[DFT-r2SCAN] Mg4ZnO5 (space group C2/m, #12): total magnetic moment per atom = 0.00 μB/atom
[DFT-r2SCAN] MgCuAs (space group P4/nmm, #129): total magnetic moment per atom = 0.00 μB/atom
[r2SCAN+rVV10] ScSbTe (space group P4/nmm): total magnetic moment per atom = 0.00 μB/atom
[r2SCANh] Zn3MoN4 (space group I-42m): total magnetic moment per atom = 0.00 μB/atom